DFT results

Hf substituting for Ta (next to 2 Ta and 6 W) in Ta3W13 [Amm2] (1 in 6) was studied in TM (remark: doubtful: it includes the strain energy of another functional's geometry), where its substitution energy equals 0.43 eV.
Within r2SCAN meta-GGA, Ga substituting for Ge (site 2 of 2) in tetragonal BeZnGe2N4 [#82] (site fraction 1/10) is found to have a substitution energy of 1.15 eV.
Sc substituting for Ga in cubic spinel ZnGa2O4 (site fraction 1/8) was studied in rev-vdW-DF2 (remark: doubtful: it includes the strain energy of another functional's geometry), where its substitution energy equals -4.03 eV.
Within r2SCAN meta-GGA, Si substituting for C (next to 2 Ti and 4 Zr) in tetragonal ZrTi2C3 [#139] (site fraction 1/15) is found to have a substitution energy of 3.82 eV.